Task: estimate the r²SCAN+rVV10//rev-vdW-DF2 result for HI adsorbed on ethylbenzene-precovered Ru(0001) (1.3 PhEt/nm²) (1.59 nm² cell, PhEt: ethylbenzene) (remark: the same calculation in rev-vdW-DF2 missed its lab check on clean surfaces).
Answer: adsorption energy, with more negative values meaning stronger binding -0.90 eV

Task: estimate the r²SCAN+rVV10//rev-vdW-DF2 result for N2 adsorbed on Mo(110) precovered with 2.9 (CH3)3CN per nm² (1.75 nm² cell) (remark: the same calculation in rev-vdW-DF2 missed its lab check on clean surfaces).
Answer: adsorption energy, with more negative values meaning stronger binding -1.68 eV

Task: estimate the ωB97M-V//r²SCAN+rVV10 result for ZrCl4 on the (0001) surface of low quartz, α-SiO2, with 9.7 F per nm² (adsorbed as the whole molecule, 0.70 per square nanometre) (remark: not checked against measurements).
Answer: E_ad (negative values indicate attraction to the surface) -0.49 eV

Q: What does rev-vdW-DF2//r²SCAN+rVV10 give for Hf(NMe2)4 adsorbed on bare β-Si3N4(10-10) (adsorbed as the whole molecule, 0.76 per square nanometre) (remark: not checked against measurements; at best metastable, as a reacted form is lower in r2SCAN+rVV10; a bond of the surface opens)?
A: The E_ad (negative values indicate attraction to the surface) is -4.58 eV.